Simulation summary

According to PBEsol, YCuAl₅ (space group #123) has a lowest optical phonon at the zone centre (negative if imaginary) of 139.2 cm⁻¹, a resistivity from phonons at 300 K (in the basal plane) of 11.37 μΩ cm, a resistivity from phonons at 300 K (along c) of 20.03 μΩ cm, an electron-phonon coupling constant λ of 0.321 and an electrons' mean free path at 300 K of 11.75 nm. According to PBEsol, Na₃BiSe₄ (space group #65) has a lowest optical phonon at the zone centre (negative if imaginary) of 41.43 cm⁻¹.